DFT results

According to PBEsol, TiMoH (space group Amm2, no. 38) has a maximum first-shell bond length around hydrogen of 1.830 Å.

At the PBEsol level, NaMgHBr2 (space group Pmmm) (at 1 GPa) shows a maximum first-shell bond length around hydrogen of 1.838 Å and a volume strain εV of -2.911 %.